Computed values

r²SCAN+rVV10 run on rubidium hydrogen selenide (P21/m) finished: magnetic moment per atom = 0.00 Bohr magnetons per atom
DFT (PBEsol) run on CaY2PPo2 (P-3m1) finished: room-temperature resistivity = 35.4 micro-ohm cm
HSE06 hybrid DFT run on BiHg2BeF7 (Pc) finished: calculated VBM–CBM gap = 4.17 eV
PBEsol, at 300 K with vibrations run on LuNiB4 (Cmmm) finished: PBEsol volume at room temperature including vibrational effects = 9.14 A^3/atom